First-principles data

BN, recoiling B atom, hexagonal BN structure, bonded to 3 N, 192-atom cell at 0 K, at r2SCAN+rVV10's lattice, kicked about 3° off [0001], 88° from pointing at a bonded neighbour, on a line that passes 0.2 Å from the N atom 3.2 Å ahead, one trajectory after a recoil of 39.1 eV by PBEsol on r2SCAN geometries (remark: not checked against measurements) => E_stored (relaxed defect configuration) 8.77 eV